[ωB97M-V//ωB97X-D3(BJ)] gas-phase dissociative ionization e⁻ + ZnEt(iPr) → ZnEt + iPr⁺ + 2 e⁻ (remark: not checked against measurements): E_th (thermochemical, 0 K) = 9.83 eV
[B2GP-PLYP-D3(BJ)//ωB97X-D3(BJ)] gas-phase electron-impact dissociative ionization YHCl2 + e⁻ → Cl⁺ + YHCl + 2e⁻ (remark: not checked against measurements): E_th (thermochemical, 0 K) = 18.22 eV
[ωB97M-V//ωB97X-D3(BJ)] the gas-phase dissociative ionization e⁻ + SiEt2Cl2 → SiEt2Cl⁺ + Cl + 2 e⁻ (remark: not checked against measurements): E_th (thermochemical, 0 K) = 11.44 eV
[B2GP-PLYP-D3(BJ)//ωB97X-D3(BJ)] gas-phase dissociative electron attachment e⁻ + Zr(NEtMe)2 → Zr(NEtMe)⁻ + NEtMe (remark: not checked against measurements; a ground state's spin is unsure; spin-contaminated; an electronic state is unsure): E_th (thermochemical, 0 K) = 3.56 eV